Computed values

PBEsol on r2SCAN geometries gives the recoil ejection of Br from the surface of monoclinic HfO₂(-111) with a hydroxylated surface of 2.3 μ1-OH and 2.3 bridging OH per nm², in which 0.8 OH per nm² were replaced by Br (Br recoil perpendicular to and away from the surface, outermost site, 3 Br–Hf surface bonds, cell area 1.31 nm², 0 K) (remark: not checked against measurements) a frozen-atom removal energy (to take neutral Br far away with every atom frozen) of 5.07 eV.
RPBE on r2SCAN geometries predicts that the recoil ejection of F from the surface of fluorinated α-phase Al₂O₃(0001), 15.3 bridging fluorine atoms per square nanometre (highest-lying F (2 F-Al bonds to the surface) kicked 50° from the outward normal at a random open azimuth, 1.37 nm² in-plane cell, 0 K) (remark: not checked against measurements) has a frozen-atom removal energy (to take neutral F far away with every atom frozen) of 7.18 eV.
PBEsol on r2SCAN geometries gives the recoil ejection of Cl from the surface of Si(111):H (1 H per top Si) + 3.5 HCl/nm² (momentum imparted along the outward normal to the topmost atom, Cl, held to the surface by 1 Cl-Si bond, 1.15 nm² surface cell at 0 K) (remark: the same calculation in r2SCAN missed its lab check on differences between elements' cohesive energies) a frozen-atom removal energy (to take neutral Cl far away with every atom frozen) of 4.66 eV.